Calculated properties

r2SCAN + harmonic transition-state theory gives an O vacancy near an interface of the Hf0.5Zr0.5O2/SiO2/Si(001) stack (0.1 Å into the amorphous SiO2 from interface 2, the first interface of SiO2 with Hf0.5Zr0.5O2, total charge +2, reaction: H in the O vacancy + H on a nearby anion → the vacancy + H2) (remark: one path at one site in one model; only H's modes are counted, with one too many at the saddle; no tunnelling; not checked against measurements) a kinetic isotope effect on the forward rate, hydrogen over deuterium (at 125 °C) of 1.9, a kinetic isotope effect on the forward rate, hydrogen over deuterium (at 400 °C) of 1.4, a kinetic isotope effect on the reverse rate, hydrogen over deuterium (at 125 °C) of 1.1 and a kinetic isotope effect on the reverse rate, hydrogen over deuterium (at 400 °C) of 1.2. r2SCAN + harmonic transition-state theory gives a regular Hf-O bond near the interface of amorphous HfO2 on amorphous InGaZnO4 (1.5 Å into the amorphous HfO2 from interface 2, total charge 0, reaction: Hf-O + H2 → Hf-H + H-O) (remark: one path at one site in one model; more than one step, with one saddle converged; only H's modes are counted, with one too many at the saddle; no tunnelling; not checked against measurements) a kinetic isotope effect on the forward rate, hydrogen over deuterium (at 125 °C) of 0.9, a kinetic isotope effect on the forward rate, hydrogen over deuterium (at 400 °C) of 1.0, a kinetic isotope effect on the reverse rate, hydrogen over deuterium (at 125 °C) of 1.6 and a kinetic isotope effect on the reverse rate, hydrogen over deuterium (at 400 °C) of 1.2. r2SCAN + harmonic transition-state theory predicts that regular O atom near the a-Al2O3/a-InGaZn4O7 interface (3.8 Å into the amorphous InGaZn4O7 from interface 2, total charge +1, reaction: among the atoms of O-H, a step that breaks Zn-O, Zn-O and O-H and forms Zn-O and O-H) (remark: one path at one site in one model; a more direct path may be much lower; only H's modes are counted; no tunnelling; not checked against measurements) has a kinetic isotope effect on the forward rate, hydrogen over deuterium (at 125 °C) of 3.4, a kinetic isotope effect on the forward rate, hydrogen over deuterium (at 400 °C) of 2.1, a kinetic isotope effect on the reverse rate, hydrogen over deuterium (at 125 °C) of 3.6 and a kinetic isotope effect on the reverse rate, hydrogen over deuterium (at 400 °C) of 2.2. r2SCAN + harmonic transition-state theory predicts that a Si dangling bond (backed by three C) near the interface of SiO2 on the polar faces of 4H-SiC (0.8 Å into the 4H-SiC from interface 1, the Si face, (0001), of 4H-SiC against SiO2, total charge +1, reaction: Si-H + H on an anion → bare Si + H2) (remark: one path at one site in one model; the H2 is bound to the site; only H's modes are counted; no tunnelling; the same calculation in HSE06 missed its lab check) has a kinetic isotope effect on the forward rate, hydrogen over deuterium (at 125 °C) of 5.3, a kinetic isotope effect on the forward rate, hydrogen over deuterium (at 400 °C) of 2.8, a kinetic isotope effect on the reverse rate, hydrogen over deuterium (at 125 °C) of 2.5 and a kinetic isotope effect on the reverse rate, hydrogen over deuterium (at 400 °C) of 2.0. r2SCAN + harmonic transition-state theory gives oxygen vacancy near the a-Al2O3/a-In3GaZn2O8 interface (1.4 Å into the amorphous Al2O3 from interface 2, total charge 0, reaction: the O vacancy + H2 → 2 H on its cations) (remark: one path at one site in one model; the reactants have a lower arrangement; only H's modes are counted; no tunnelling; not checked against measurements) a kinetic isotope effect on the forward rate, hydrogen over deuterium (at 125 °C) of 2.9 and a kinetic isotope effect on the forward rate, hydrogen over deuterium (at 400 °C) of 2.3. r2SCAN + harmonic transition-state theory predicts that an O vacancy near the interface of amorphous Al2O3 on bixbyite In2O3(001) (1.1 Å into the amorphous Al2O3 from interface 2, total charge +1, reaction: H in the O vacancy → the vacancy + H on a nearby anion) (remark: one path at one site in one model; an end point may not be fully relaxed; more than one step, with one saddle converged; only H's modes are counted, with one too many at the saddle; no tunnelling; not checked against measurements) has a kinetic isotope effect on the forward rate, hydrogen over deuterium (at 125 °C) of 0.4 and a kinetic isotope effect on the forward rate, hydrogen over deuterium (at 400 °C) of 0.7. r2SCAN + harmonic transition-state theory predicts that an N vacancy near the interface of Si3N4 on the polar faces of Al0.25Ga0.75N (5.9 Å into the Al0.25Ga0.75N from interface 2, the N face, (000-1), of Al0.25Ga0.75N against Si3N4, total charge +2, reaction: H in the N vacancy → the vacancy + H on a nearby anion) (remark: one path at one site in one model; only H's modes are counted; no tunnelling; not checked against measurements) has a kinetic isotope effect on the forward rate, hydrogen over deuterium (at 125 °C) of 1.1, a kinetic isotope effect on the forward rate, hydrogen over deuterium (at 400 °C) of 1.3, a kinetic isotope effect on the reverse rate, hydrogen over deuterium (at 125 °C) of 4.3 and a kinetic isotope effect on the reverse rate, hydrogen over deuterium (at 400 °C) of 2.5. r2SCAN + harmonic transition-state theory predicts that an interface-adjacent O vacancy for o-Hf0.5Zr0.5O2(100) on a-SiO2 (3.0 Å into the orthorhombic Hf0.5Zr0.5O2 from interface 1, total charge +1, reaction: H in the O vacancy → the vacancy + H on a nearby anion) (remark: one path at one site in one model; only H's modes are counted; no tunnelling; not checked against measurements) has a kinetic isotope effect on the forward rate, hydrogen over deuterium (at 125 °C) of 0.6, a kinetic isotope effect on the forward rate, hydrogen over deuterium (at 400 °C) of 0.9, a kinetic isotope effect on the reverse rate, hydrogen over deuterium (at 125 °C) of 1.8 and a kinetic isotope effect on the reverse rate, hydrogen over deuterium (at 400 °C) of 1.6. r2SCAN + harmonic transition-state theory predicts that a Si dangling bond (backed by three Si, a centre of the Pb family) near the interface of SiO2 on pseudomorphic Si0.75Ge0.25(110) with the in-plane lattice constant of Si (0.9 Å into the Si0.75Ge0.25 from interface 1, total charge +1, reaction: Si-H + H on an anion → bare Si + H2) (remark: one path at one site in one model; only H's modes are counted; no tunnelling; the same calculation in HSE06 missed its lab check) has a kinetic isotope effect on the forward rate, hydrogen over deuterium (at 125 °C) of 4.6, a kinetic isotope effect on the forward rate, hydrogen over deuterium (at 400 °C) of 2.7, a kinetic isotope effect on the reverse rate, hydrogen over deuterium (at 125 °C) of 2.1 and a kinetic isotope effect on the reverse rate, hydrogen over deuterium (at 400 °C) of 2.0. r2SCAN + harmonic transition-state theory gives a Si dangling bond (backed by two Ge and one Si) near the interface of HfO2/SiO2 on Si0.75Ge0.25(001) strained to Si (0.6 Å into the Si0.75Ge0.25 from interface 4, the lower (001) face of Si0.75Ge0.25 against SiO2, total charge 0, reaction: Si-H + NH3 → Si-NH2 + H2) (remark: one path at one site in one model; the bonds that change differ from those named; an end point may not be fully relaxed; more than one step, with one saddle converged; only H's modes are counted, with one too many at the saddle; no tunnelling; not checked against measurements) a kinetic isotope effect on the forward rate, hydrogen over deuterium (at 125 °C) of 1.6 and a kinetic isotope effect on the forward rate, hydrogen over deuterium (at 400 °C) of 1.3. r2SCAN + harmonic transition-state theory gives regular O atom near the a-HfO2/a-In2O3 interface (2.4 Å into the amorphous In2O3 from interface 1, total charge +1, reaction: O-H → H on another O, sought towards the channel's middle) (remark: one path at one site in one model; only H's modes are counted; no tunnelling; not checked against measurements) a kinetic isotope effect on the forward rate, hydrogen over deuterium (at 125 °C) of 3.8, a kinetic isotope effect on the forward rate, hydrogen over deuterium (at 400 °C) of 2.3, a kinetic isotope effect on the reverse rate, hydrogen over deuterium (at 125 °C) of 3.7 and a kinetic isotope effect on the reverse rate, hydrogen over deuterium (at 400 °C) of 2.3. r2SCAN + harmonic transition-state theory predicts that near-interface trivalent germanium (two Ge back bonds, one O back bond), Al2O3 on Ge(001) (0.3 Å into the Ge from interface 2, the lower (001) face of Ge against Al2O3, total charge +1, reaction: Ge-H + H on an anion → bare Ge + H2) (remark: one path at one site in one model; only H's modes are counted; no tunnelling; not checked against measurements) has a kinetic isotope effect on the forward rate, hydrogen over deuterium (at 125 °C) of 2.7, a kinetic isotope effect on the forward rate, hydrogen over deuterium (at 400 °C) of 1.8, a kinetic isotope effect on the reverse rate, hydrogen over deuterium (at 125 °C) of 1.6 and a kinetic isotope effect on the reverse rate, hydrogen over deuterium (at 400 °C) of 1.6. r2SCAN + harmonic transition-state theory predicts that a •Si≡Si_2O centre near the interface of Si(001)/SiO2/Al:HfO2 (0.5 Å into the Si from interface 1, the upper (001) face of Si against SiO2, total charge 0, reaction: Si• + H2 → Si-H + H) (remark: one path at one site in one model; only H's modes are counted; no tunnelling; the same calculation in HSE06 missed its lab check) has a kinetic isotope effect on the forward rate, hydrogen over deuterium (at 125 °C) of 4.2 and a kinetic isotope effect on the forward rate, hydrogen over deuterium (at 400 °C) of 2.7. r2SCAN + harmonic transition-state theory gives oxygen vacancy near the a-Al2O3/a-SiO2 interface (0.6 Å into the amorphous Al2O3 from interface 1, total charge +1, reaction: H in the O vacancy → the vacancy + H on a nearby anion) (remark: one path at one site in one model; only H's modes are counted; no tunnelling; not checked against measurements) a kinetic isotope effect on the forward rate, hydrogen over deuterium (at 125 °C) of 2.5, a kinetic isotope effect on the forward rate, hydrogen over deuterium (at 400 °C) of 1.8, a kinetic isotope effect on the reverse rate, hydrogen over deuterium (at 125 °C) of 4.2 and a kinetic isotope effect on the reverse rate, hydrogen over deuterium (at 400 °C) of 2.5. r2SCAN + harmonic transition-state theory gives a Ge dangling bond (backed by three Ge) near the interface of GeO2 on Ge(001) (1.5 Å into the Ge from interface 2, total charge +1, reaction: Ge-H + H on an anion → bare Ge + H2) (remark: one path at one site in one model; a higher saddle may be missing; the reactants have a lower arrangement; a lower spin state wasn't relaxed; only H's modes are counted; no tunnelling; not checked against measurements) a kinetic isotope effect on the forward rate, hydrogen over deuterium (at 125 °C) of 2.9 and a kinetic isotope effect on the forward rate, hydrogen over deuterium (at 400 °C) of 1.9. r2SCAN + harmonic transition-state theory predicts that a Si dangling bond (backed by three Si, a model of the Pb1 centre) near the interface of model 2 of the SiO2/Si(001) interface (1.1 Å into the Si from interface 2, total charge 0, reaction: Si• + H2 → Si-H + H) (remark: one path at one site in one model; the released atom ends up bonded, not free; only H's modes are counted; no tunnelling; the same calculation in HSE06 missed its lab check) has a kinetic isotope effect on the forward rate, hydrogen over deuterium (at 125 °C) of 4.2, a kinetic isotope effect on the forward rate, hydrogen over deuterium (at 400 °C) of 2.8, a kinetic isotope effect on the reverse rate, hydrogen over deuterium (at 125 °C) of 3.1 and a kinetic isotope effect on the reverse rate, hydrogen over deuterium (at 400 °C) of 2.0. r2SCAN + harmonic transition-state theory predicts that a Si dangling bond (backed by two N and one O) near the interface of Si2N2O on Si(001) (3.4 Å into the amorphous Si2N2O from interface 2, total charge +1, reaction: Si-H + H on an anion → bare Si + H2) (remark: one path at one site in one model; the bonds that change differ from those named; the reactants have a lower arrangement; only H's modes are counted, with one too many at the saddle; no tunnelling; not checked against measurements) has a kinetic isotope effect on the forward rate, hydrogen over deuterium (at 125 °C) of 2.5 and a kinetic isotope effect on the forward rate, hydrogen over deuterium (at 400 °C) of 1.6. r2SCAN + harmonic transition-state theory predicts that an O vacancy near the interface of Si4O5N2 on Si(001) (1.9 Å into the amorphous Si4O5N2 from interface 1, total charge 0, reaction: among the atoms of Si-Si + H2O, a step that breaks Si-Si and O-H and forms Si-H and Si-H) (remark: one path at one site in one model; a more direct path may be much lower; only H's modes are counted; no tunnelling; not checked against measurements) has a kinetic isotope effect on the forward rate, hydrogen over deuterium (at 125 °C) of 4.6, a kinetic isotope effect on the forward rate, hydrogen over deuterium (at 400 °C) of 2.6, a kinetic isotope effect on the reverse rate, hydrogen over deuterium (at 125 °C) of 2.1 and a kinetic isotope effect on the reverse rate, hydrogen over deuterium (at 400 °C) of 1.7. r2SCAN + harmonic transition-state theory predicts that ordinary Hf–O bond in the vicinity of the interface of amorphous HfO2 on amorphous InGa3Zn2O8 (3.0 Å into the amorphous HfO2 from interface 1, total charge 0, reaction: Hf-O + H2 → Hf-H + H-O) (remark: one path at one site in one model; the reactants have a lower arrangement; only H's modes are counted; no tunnelling; not checked against measurements) has a kinetic isotope effect on the forward rate, hydrogen over deuterium (at 125 °C) of 2.7 and a kinetic isotope effect on the forward rate, hydrogen over deuterium (at 400 °C) of 2.2. r2SCAN + harmonic transition-state theory gives the oxygen vacancy (V_O) close to the interface of ZnO(11-20) with amorphous Al2O3 (0.5 Å into the amorphous Al2O3 from interface 1, total charge +2, reaction: H in the O vacancy + H on a nearby anion → the vacancy + H2) (remark: one path at one site in one model; only H's modes are counted; no tunnelling; not checked against measurements) a kinetic isotope effect on the forward rate, hydrogen over deuterium (at 125 °C) of 3.1 and a kinetic isotope effect on the forward rate, hydrogen over deuterium (at 400 °C) of 2.1. r2SCAN + harmonic transition-state theory gives regular O atom near the a-Al2O3/a-InGaZnO4 interface (1.5 Å into the amorphous InGaZnO4 from interface 1, total charge +1, reaction: O-H → H on another O, sought towards the channel's middle) (remark: one path at one site in one model; only H's modes are counted; no tunnelling; not checked against measurements) a kinetic isotope effect on the forward rate, hydrogen over deuterium (at 125 °C) of 3.7, a kinetic isotope effect on the forward rate, hydrogen over deuterium (at 400 °C) of 2.4, a kinetic isotope effect on the reverse rate, hydrogen over deuterium (at 125 °C) of 3.7 and a kinetic isotope effect on the reverse rate, hydrogen over deuterium (at 400 °C) of 2.4. r2SCAN + harmonic transition-state theory predicts that ordinary Zn–O bond in the vicinity of the interface of amorphous Al2O3 on amorphous InGa3Zn2O8 (1.6 Å into the amorphous InGa3Zn2O8 from interface 1, total charge 0, reaction: Zn-O + H2 → Zn-H + H-O) (remark: one path at one site in one model; only H's modes are counted; no tunnelling; not checked against measurements) has a kinetic isotope effect on the forward rate, hydrogen over deuterium (at 125 °C) of 2.4, a kinetic isotope effect on the forward rate, hydrogen over deuterium (at 400 °C) of 2.1, a kinetic isotope effect on the reverse rate, hydrogen over deuterium (at 125 °C) of 2.5 and a kinetic isotope effect on the reverse rate, hydrogen over deuterium (at 400 °C) of 1.8. r2SCAN + harmonic transition-state theory gives an N vacancy near the interface of Si3N4 on the polar faces of GaN (3.9 Å into the GaN from interface 1, the Ga face, (0001), of GaN against Si3N4, total charge +2, reaction: H in the N vacancy → the vacancy + H on a nearby anion) (remark: one path at one site in one model; a higher saddle may be missing; only H's modes are counted; no tunnelling; not checked against measurements) a kinetic isotope effect on the forward rate, hydrogen over deuterium (at 125 °C) of 1.3 and a kinetic isotope effect on the forward rate, hydrogen over deuterium (at 400 °C) of 1.4. r2SCAN + harmonic transition-state theory gives a threefold-coordinated N with a dangling bond (bonded to three Ga) near SiO2/GaN interfaces on polar GaN faces (0.9 Å into the GaN from interface 2, the N face, (000-1), of GaN against SiO2, total charge 0, reaction: N• + H2 → N-H + H) (remark: one path at one site in one model; a higher saddle may be missing; only H's modes are counted; no tunnelling; not checked against measurements) a kinetic isotope effect on the forward rate, hydrogen over deuterium (at 125 °C) of 1.1, a kinetic isotope effect on the forward rate, hydrogen over deuterium (at 400 °C) of 1.3, a kinetic isotope effect on the reverse rate, hydrogen over deuterium (at 125 °C) of 0.9 and a kinetic isotope effect on the reverse rate, hydrogen over deuterium (at 400 °C) of 1.1. r2SCAN + harmonic transition-state theory gives an O vacancy near the interface of amorphous HfO2 on amorphous In3GaZn2O8 (2.8 Å into the amorphous In3GaZn2O8 from interface 2, total charge +2, reaction: H in the O vacancy + H on a nearby anion → the vacancy + H2) (remark: one path at one site in one model; the reactants have a lower arrangement; only H's modes are counted, with one too many at the saddle; no tunnelling; not checked against measurements) a kinetic isotope effect on the forward rate, hydrogen over deuterium (at 125 °C) of 1.6 and a kinetic isotope effect on the forward rate, hydrogen over deuterium (at 400 °C) of 1.3. r2SCAN + harmonic transition-state theory gives a Si dangling bond (backed by two Si and one Ge, a centre of the Pb family) near the interface of SiO2 on Si0.5Ge0.5(001) strained to Si (0.9 Å into the Si0.5Ge0.5 from interface 1, total charge +1, reaction: Si-H + H on an anion → bare Si + H2) (remark: one path at one site in one model; the reactants have a lower arrangement; a lower spin state wasn't relaxed; only H's modes are counted; no tunnelling; the same calculation in HSE06 missed its lab check) a kinetic isotope effect on the forward rate, hydrogen over deuterium (at 125 °C) of 3.3 and a kinetic isotope effect on the forward rate, hydrogen over deuterium (at 400 °C) of 2.2. r2SCAN + harmonic transition-state theory gives a regular As-As bond near the interface of Al2O3 on As-terminated GaAs(001) (1.0 Å into the GaAs from interface 1, the upper As-terminated (001) face of GaAs against Al2O3, total charge 0, reaction: As-As + H2O → As-OH + H-As) (remark: one path at one site in one model; an end point may not be fully relaxed; more than one step, with one saddle converged; only H's modes are counted, with one too many at the saddle; no tunnelling; not checked against measurements) a kinetic isotope effect on the forward rate, hydrogen over deuterium (at 125 °C) of 2.1, a kinetic isotope effect on the forward rate, hydrogen over deuterium (at 400 °C) of 1.5, a kinetic isotope effect on the reverse rate, hydrogen over deuterium (at 125 °C) of 1.0 and a kinetic isotope effect on the reverse rate, hydrogen over deuterium (at 400 °C) of 1.0. r2SCAN + harmonic transition-state theory predicts that near-interface trivalent silicon (two Si back bonds, one O back bond), Al2O3 on Si(001) (0.6 Å into the Si from interface 1, the upper (001) face of Si against Al2O3, total charge 0, reaction: Si• + HF → Si-F + H) (remark: one path at one site in one model; a route with other bond changes is lower; the released atom ends up bonded, not free; only H's modes are counted; no tunnelling; not checked against measurements) has a kinetic isotope effect on the forward rate, hydrogen over deuterium (at 125 °C) of 4.9, a kinetic isotope effect on the forward rate, hydrogen over deuterium (at 400 °C) of 2.5, a kinetic isotope effect on the reverse rate, hydrogen over deuterium (at 125 °C) of 2.6 and a kinetic isotope effect on the reverse rate, hydrogen over deuterium (at 400 °C) of 1.8. r2SCAN + harmonic transition-state theory gives Al2O3/Al0.25Ga0.75N(0001) interface with a nearby oxygen vacancy (2.7 Å into the amorphous Al2O3 from interface 1, the Ga face, (0001), of Al0.25Ga0.75N against Al2O3, total charge +1, reaction: H in the O vacancy → the vacancy + H on a nearby anion) (remark: one path at one site in one model; only H's modes are counted, with one too many at the saddle; no tunnelling; not checked against measurements) a kinetic isotope effect on the forward rate, hydrogen over deuterium (at 125 °C) of 1.3, a kinetic isotope effect on the forward rate, hydrogen over deuterium (at 400 °C) of 1.1, a kinetic isotope effect on the reverse rate, hydrogen over deuterium (at 125 °C) of 2.4 and a kinetic isotope effect on the reverse rate, hydrogen over deuterium (at 400 °C) of 1.6. r2SCAN + harmonic transition-state theory gives an N DB with three Ga back bonds near the Al2O3/(0001) GaN interface (1.1 Å into the GaN from interface 2, the N face, (000-1), of GaN against Al2O3, total charge +1, reaction: among the atoms of N-H + H on an anion, a step that breaks N-H, Al-O, Al-O, Al-O and O-H and forms N-H, Al-O, O-Al, Al-O and O-H) (remark: one path at one site in one model; a more direct path may be much lower; only H's modes are counted; no tunnelling; not checked against measurements) a kinetic isotope effect on the forward rate, hydrogen over deuterium (at 125 °C) of 4.3, a kinetic isotope effect on the forward rate, hydrogen over deuterium (at 400 °C) of 2.6, a kinetic isotope effect on the reverse rate, hydrogen over deuterium (at 125 °C) of 3.9 and a kinetic isotope effect on the reverse rate, hydrogen over deuterium (at 400 °C) of 2.3. r2SCAN + harmonic transition-state theory gives a Si3≡Si• dangling bond near the HfO2/Si(001) interface (0.7 Å into the Si from interface 2, the lower (001) face of Si against HfO2, total charge 0, reaction: Si-H → bare Si + H in a nearby bond) (remark: one path at one site in one model; only H's modes are counted; no tunnelling; the same calculation in HSE06 missed its lab check) a kinetic isotope effect on the forward rate, hydrogen over deuterium (at 125 °C) of 1.6 and a kinetic isotope effect on the forward rate, hydrogen over deuterium (at 400 °C) of 1.5. r2SCAN + harmonic transition-state theory predicts that regular O atom near the a-HfO2/a-InGaZn4O7 interface (3.1 Å into the amorphous HfO2 from interface 2, total charge +1, reaction: O-H → H on another O, sought towards the channel's middle) (remark: one path at one site in one model; only H's modes are counted, with one too many at the saddle; no tunnelling; not checked against measurements) has a kinetic isotope effect on the forward rate, hydrogen over deuterium (at 125 °C) of 1.8 and a kinetic isotope effect on the forward rate, hydrogen over deuterium (at 400 °C) of 1.4.